Computed values

| formula | case | method | remark | result |
|---|---|---|---|---|
| amorphous SiO2 surface with OH at an areal density of 4.1 nm⁻² | C atom (in a molecule with no bond to the surface; bonded to 3 H and N; one of 6 alike) of intact adsorbed SiH(NMe2)3, 0.69 nm⁻² coverage | PBEsol ΔSCF on r²SCAN+rVV10 geometries | its lab check passed, but had no case like this; one small patch, and a learned potential made the glass; the surface is metastable, as it has a lower form | C 1s core ionization energy (relative to the vacuum level of the surface with no adsorbate, calibrated using one experimental peak) 291.00 eV |
| gaseous bis(1-dimethylamino-2-propoxo)nickel (Ni(dmap)2) | C atom (bonded to 3 H and C; one of 2 alike), gas phase, single molecule | RPBE ΔSCF on r²SCAN+rVV10 geometries | its lab check passed, but lacked some of these elements | C 1s binding energy (referenced to the vacuum level, calibrated to one measured line) 289.82 eV; E_B(C 1s) − E_B(C 1s of C bonded to 4 H in gas-phase CH4) -1.02 eV |